Simulation summary

a-InGaZnO₄ obtained at a quenching rate of 270 K ps⁻¹, O atom (neighbours Ga at 1.90 Å (which has 5 O), Zn at 1.98 Å (4 O), Zn at 2.05 Å (4 O), In at 2.19 Å (5 O)), sample 1, generated by quenching, no defect introduced, smeared by 1 eV, energy axis anchored to the peak position measured for ZnO by LAK with a full core hole on r2SCAN geometries (remark: not checked against measurements; a learned potential made the glass) → O K-edge absorption cross section at the 1st of 3 peaks 1.14 Mb, absolute height of the 2nd of 3 peaks in the oxygen K-edge absorption spectrum 0.94 Mb, O K-edge absorption cross section at the 3rd of 3 peaks 0.75 Mb
amorphous 5:1:3 indium-gallium-zinc oxide, O atom (neighbours In at 2.06 Å (which has 6 O), In at 2.07 Å (5 O), In at 2.08 Å (5 O)), sample 3, generated by quenching, no defect introduced, smeared by 1 eV, energy axis anchored to the peak position measured for ZnO by r2SCAN with half a core hole (remark: not checked against measurements; a learned potential made the glass) → O K-edge absorption cross section at the 1st of 3 peaks 0.72 Mb, absolute height of the 2nd of 3 peaks in the oxygen K-edge absorption spectrum 1.13 Mb, O K-edge absorption cross section at the 3rd of 3 peaks 0.88 Mb